Ru3CuAl4 (P2/m) / r2SCAN / mean distance from the Ru site to its first shell of neighbours: 2.691 Å